DFT results

gaseous SnBr2, name: tin dibromide; ωB97X-D3(BJ); Sn-Br distance (center to ligand): 2.489 Å; Br-Sn-Br angle: 98 degrees